Calculated properties

The neutral Te vacancy in a sheet of MoWSe₂Te₂ (36-atom host supercell, chemical potentials taken from the elemental phases) was studied in r2SCAN meta-GGA, where its E_f equals 2.46 eV.
A neutral Al-on-Ni antisite in Al₂NiO₄ in Imma, no. 74 (28-atom host supercell, chemical potentials taken from the elemental phases) was studied in HSE06 hybrid DFT (remark: doubtful: it includes the strain energy of another functional's geometry), where its E_f equals -1.16 eV.
Within MACE-MPA-0 (machine-learned potential), a neutral In-on-As antisite in GaIn₂AsSb₂ in P4̄m2, no. 115 (24-atom host supercell, chemical potentials taken from the elemental phases) is found to have an E_f of 1.16 eV.
A neutral H interstitial in Ge8S3Te5 in Pm (32-atom cell, from the pure elements) was studied in DFT (PBEsol), where its E_f equals 1.02 eV.
Within HSE06 hybrid DFT, a neutral Ni-on-Sn antisite (6-fold site) in Sn₄Ni₃ in R3̄m, no. 166 (Sn-rich environment, 28 atoms per supercell) (remark: doubtful: it includes the strain energy of another functional's geometry) is found to have an E_f of 3.07 eV.
Within r2SCAN+D3(BJ)+SOC, a neutral N interstitial in InAl5N3P3 in P3m1 (48-atom cell, from the pure elements) is found to have an E_f of -1.21 eV.
Within DFT (PBEsol), the neutral Rh vacancy (14-fold site) in AlGa₂Rh₄Y in R3̄m, no. 166 (32-atom host supercell, chemical potentials taken from the elemental phases) is found to have an E_f of 2.13 eV.
A neutral Sb vacancy (site 3 of 4) in In4AlPSb4 in R3m (30-atom cell, from the pure elements) was studied in PET-MAD-S 1.6 (machine-learned potential), where its E_f equals 2.28 eV.
The neutral N vacancy (site 6 of 6) in AlSc₃N₄ in P2/m, no. 10 (32-atom host supercell, chemical potentials taken from the elemental phases) was studied in r2SCAN meta-GGA, where its E_f equals 4.48 eV.
Within DFT (PBEsol), neutral interstitial Li in Zn₇MgS₄Se₄ in P3m1, no. 156 (48-atom host supercell, chemical potentials taken from the elemental phases) is found to have an E_f of 0.65 eV.
The neutral Zr vacancy (site 1 of 2) in Zr₃Hf₄C₇ in R3̄m, no. 166 (42-atom host supercell, chemical potentials taken from the elemental phases) was studied in r2SCAN+SOC (remark: doubtful: it includes the strain energy of another functional's geometry), where its E_f equals 9.76 eV.
Within LAK, a neutral Li interstitial in RbMgBO3 in P213 (24-atom cell, from the pure elements) (remark: doubtful: it includes the strain energy of another functional's geometry) is found to have an E_f of 1.77 eV.
Within PET-OMat-S (machine-learned potential), the neutral Ga vacancy (site 3 of 3) in Ga₄Pd₃PtSr₂ in P4̄m2, no. 115 (30-atom host supercell, chemical potentials taken from the elemental phases) is found to have an E_f of 1.56 eV.
A neutral Se vacancy in 2H-NbSe2 in P63/mmc (24-atom cell, Se-rich) was studied in DFT-LDA (remark: doubtful: it includes the strain energy of another functional's geometry), where its E_f equals 2.51 eV.
Within DFT (PBEsol), the neutral Ga vacancy in GaNiFeNb in F4̄3m, no. 216 (32-atom host supercell, chemical potentials taken from the elemental phases) is found to have an E_f of 3.30 eV.
Within HSE06+D3(BJ), a neutral S-on-Te antisite in Hf₃S₅Te in P31m, no. 157 (54-atom host supercell, chemical potentials taken from the elemental phases) (remark: doubtful: it includes the strain energy of another functional's geometry) is found to have an E_f of -1.29 eV.